Simulation summary

Task: estimate the PBEsol result for Mg$_2$STe (No. 122).
Answer: energy relative to the P3m1 phase -31.62 meV per atom

Q: What does r2SCAN give for AgGaS2 (R-3m)?
A: The energy relative to the P3m1 phase is 3.83 meV per atom.

Q: What does r2SCAN give for CuAu-type InGaAs$_2$?
A: The energy relative to the P3m1 phase is -20.08 meV per atom.

Task: estimate the RPA@r2SCAN result for ZnHfN$_2$ (No. 166).
Answer: energy relative to the P3m1 phase 139.7 meV per atom

Q: What does LDA give for ZrSSe (No. 186)?
A: The energy relative to the P3m1 phase is 9.16 meV per atom.

Task: estimate the HSE06 result for Zn2SeTe (P-4m2) (remark: doubtful: it includes the strain energy of another functional's geometry).
Answer: energy relative to the P3m1 phase -9.54 meV per atom

Task: estimate the HSE06 result for PdTeSe (P21/m) (remark: doubtful: it includes the strain energy of another functional's geometry).
Answer: energy relative to the P3m1 phase 10.93 meV per atom

Task: estimate the PBEsol result for Mg2SeTe (R3m).
Answer: energy relative to the P3m1 phase 4.61 meV per atom